| crystal | symmetry | method | result |
|---|---|---|---|
| TiPtS2Se2 | P-3m1 | HSE06+D3(BJ) | bulk elastic modulus 51 GPa |
| VMo3Cu4Al4 | I4mm | r2SCAN | lowest ω_opt(Γ) (< 0 if imaginary) 18.33 cm-1 |
| Ca2Au2AsP | P3m1 | PET-MAD-S 1.6 (machine-learned potential) | volume 22 A^3/atom |
| SnZnSeTe | P63mc | rVV10 | calculated smallest valence-to-conduction band gap at the same k-point 0.440 eV |